Computed values

We ran r2SCAN meta-GGA on AuLa2Ge3 (space group C2/m) and found that its volume is 23.9 Å^3/atom.

We ran r2SCAN+rVV10 on PdRbHCl6 (space group P-1) and found that its volume is 25.1 Å^3/atom.

We ran r2SCAN meta-GGA on Cu3Pd7 (space group C2/m) and found that its electronic DOS at the Fermi energy is 0.99 per eV per atom.

We ran r2SCAN meta-GGA on SnAu6Ag (space group Amm2) and found that its number of 4d electrons per silver atom in filled states is 9.9, its centroid of the occupied Ag 4d PDOS (EF = 0) is -4.76 eV, its number of 5d electrons per gold atom in filled states is 9.8, its centroid of the occupied Au 5d PDOS (EF = 0) is -4.49 eV, its number of 5s electrons per tin atom in filled states is 1.6 and its centroid of the occupied Sn 5s PDOS (EF = 0) is -7.64 eV.

When Ta7V6 (space group R-3m) is calculated with r2SCAN meta-GGA, the Im ε_inter at ħω = 0.5 eV is 86, the Im ε_inter at ħω = 0.75 eV is 58, the Im ε_inter at ħω = 1 eV is 47, the Im ε_inter at ħω = 1.25 eV is 43, the Im ε_inter at ħω = 1.5 eV is 41 and the Im ε_inter at ħω = 2 eV is 33.

We ran r2SCAN+U on NiFe2Ti3(PO4)6 (space group P1) and found that its fully spin-polarised energy range at the top of the valence band is 0.89 eV and its fully spin-polarised energy range at the bottom of the conduction band is 0.02 eV.

When TlH2AsO4 (space group I-42d) is calculated with r2SCAN shifted to the HSE06 gap, the threshold energy for direct absorption of 1 per micrometer is 5.59 eV, the calculated absorption onset relative to the band gap is 0.14 eV, the threshold energy for direct absorption of 10 per micrometer is 5.60 eV, the α_dir(589 nm) is 0.00 per μm and the ideal solar cell efficiency η (thickness L = 0.5 μm, direct absorption) is 0.0 %.

When half-Heusler FeTaSb is calculated with r2SCAN meta-GGA, the single-crystal elastic constant C11 is 359 GPa, the single-crystal elastic constant C12 is 105 GPa and the single-crystal elastic constant C44 is 83.4 GPa.